crystal  symmetry  method  result  expt.
Na6Fe(SO4)4  P21/c  HSE06  calculated least direct gap 4.23 eV  -
Ge2MnO6  No. 136  HSE06  calculated least direct gap 3.27 eV; density 5.92 g/cm³; energy above competing phases 2 meV/atom  -
BaO2Tl2  No. 166  HSE06  calculated least direct gap 2.58 eV  -
3C-SiC  F-43m  HSE06  calculated least direct gap 5.72 eV  smallest direct gap = 6.0 eV (3C, 298 K)